{"formula": "tetragonal MgCd3Se4 (magnesium cadmium selenide)", "sg": "I-42m", "case": "temperature: 300", "xc": "Boltzmann equation in r2SCAN+rVV10", "isotropic average of the lattice thermal conductivity tensor at 300 K (Boltzmann transport, r2SCAN meta-GGA) [W/(m·K)]": 4.40, "worst-direction phonon thermal conductivity k_ph at 300 K (Boltzmann transport, r2SCAN) [W/(m·K)]": 4.28, "ratio of maximum to minimum directional lattice thermal conductivity at 300 K from the Boltzmann transport equation with the r2SCAN functional": 1.04, "average frequency-normalised phonon broadening at 300 K from r2SCAN including dispersion interactions [%]": 1.9, "proportion of κ_lat due to interband phonon tunnelling at 300 K (r2SCAN with vdW interactions) [%]": 2.26}
{"formula": "YCuTe2", "sg": "P2/m", "xc": "AMSET without the carriers' screening of phonons (r2SCAN's bands fitted to HSE06's, with spin-orbit coupling)", "relative contribution of polar optical phonons to electron scattering in the pure crystal at 600 K [%]": 98, "ratio of the maximum n-type power factor along the best axis to the worst-axis power factor at the same carrier concentration (AMSET, 600 K)": 6.9, "n-type PF_max at 600 K (AMSET, best axis) [μW/(cm K²)]": 11.9, "electrical conductivity at an electron concentration of 10¹⁹ cm⁻³ and 600 K (AMSET) [S/cm]": 62, "AMSET-calculated mobility at 600 K for an electron concentration of 10¹⁹ cm⁻³ [cm2/V·s]": 39}
{"formula": "rhombohedral Mg3WO6 (magnesium tungsten oxide)", "sg": "R-3", "case": "temperature: 300, grain: 20, mass of: Mg, mass: 54.9", "xc": "Boltzmann equation in r2SCAN+U, with Mg's mass set to 54.9", "orientation-averaged phonon thermal conductivity at 300 K from the Boltzmann transport equation using r²SCAN+U and a modified mass for one element [W/(m·K)]": 3.17, "maximum directional κ_lat at T = 300 K from the phonon BTE with r²SCAN+U force constants and an artificial mass for one element [W/(m·K)]": 3.30, "r2SCAN+U BTE phonon thermal conductivity κ_ph in the direction of poorest heat conduction at 300 K, with one element's atomic mass changed [W/(m·K)]": 2.90, "lattice thermal conductivity anisotropy ratio κ_max/κ_min at 300 K (BTE, r2SCAN+U, one element's mass changed)": 1.14, "average isotopically pure lattice thermal conductivity at 300 K (BTE, r2SCAN+U, atomic mass of one element modified) [W/(m·K)]": 3.18, "mean phonon Γ/ω at 300 K (r2SCAN+U BTE, atomic mass of one species altered) [%]": 4.13}
{"formula": "rhombohedral Ba3ZnO4 (barium zinc oxide)", "sg": "R-3c", "case": "(01-15)-oriented surface", "xc": "r2SCAN", "remark": "perhaps lowered by a distortion", "surface energy γ [J/m2]": 0.70}
{"formula": "triclinic Sr3Ga4O9 (strontium gallium oxide)", "sg": "P-1", "xc": "r2SCAN+rVV10", "calculated bandgap energy [eV]": 3.47}
{"formula": "trigonal MnHfCl6 (manganese hafnium chloride)", "sg": "P-31c", "xc": "Boltzmann equation in r2SCAN+U+rVV10", "relative contribution of phonon coherences to the lattice thermal conductivity at 300 K (BTE, r2SCAN+U) [%]": 9.90, "average phonon linewidth-to-frequency ratio at 300 K from r2SCAN+U+vdW [%]": 3.6}
{"formula": "tetragonal CaAgGa6 intermetallic", "sg": "P4/mmm", "case": "(111)-oriented surface", "xc": "r2SCAN", "surface energy γ [J/m2]": 0.77}
{"formula": "D023-ZrGa3", "xc": "LDA", "average volume per atom [Å³/atom]": 16.2}
{"formula": "trigonal Mg4As2O9", "sg": "P-3c1", "xc": "HSE06", "calculated bandgap energy [eV]": 5.55}
{"formula": "Sr2Zr7O16", "sg": "R-3", "case": "temperature: 300", "xc": "HSE06", "HSE06 lattice thermal conductivity κ_lat in the c direction at 300 K from the phonon Boltzmann equation [W/(m·K)]": 6.40}
{"formula": "monoclinic ScAg5 intermetallic", "sg": "C2/m", "case": "spin-orbit: if heavy", "xc": "r2SCAN with the coupling to phonons", "linear specific heat coefficient γ_el (r2SCAN, incl. any SOC correction) [mJ/(mol K²)]": 10.42}
{"formula": "monoclinic TmCuMo2O8 (thulium copper molybdenum oxide)", "sg": "C2/c", "xc": "r2SCAN", "K_0 [GPa]": 139}
{"formula": "Ba2Ca(BO3)2", "sg": "C2/m", "xc": "r2SCAN", "E_f [eV/atom]": -3.10}
{"formula": "CdIn2Se2S2", "sg": "P-42m", "xc": "r2SCAN+rVV10", "E_f [eV/atom]": -0.73}
{"formula": "Mg6MnO8", "sg": "Fm-3m", "xc": "r2SCAN+U", "remark": "without scattering by spins", "r2SCAN+U phonon thermal conductivity in the a direction at 300 K from Boltzmann transport theory [W/(m·K)]": 16.91, "b-axis κ_L at 300 K from the phonon BTE with r2SCAN+U [W/(m·K)]": 16.91, "r²SCAN+U Boltzmann transport lattice thermal conductivity κ_lat along [001] at 300 K [W/(m·K)]": 16.91, "phonon thermal conductivity κ_ph in the direction where it is highest, from the Boltzmann equation with r2SCAN+U at 300 K [W/(m·K)]": 16.91, "orientation-averaged κ_ph at 300 K with all elements monoisotopic (Boltzmann transport, r2SCAN with a Hubbard U correction) [W/(m·K)]": 17.41}
{"formula": "orthorhombic MgPt2Ge (magnesium platinum germanide)", "sg": "Cmcm", "xc": "r2SCAN+rVV10", "ħω_p,a [eV]": 5.93, "b-axis plasma frequency [eV]": 3.73, "unscreened plasma frequency along c [eV]": 5.14, "highest Drude plasma frequency along any direction [eV]": 5.93}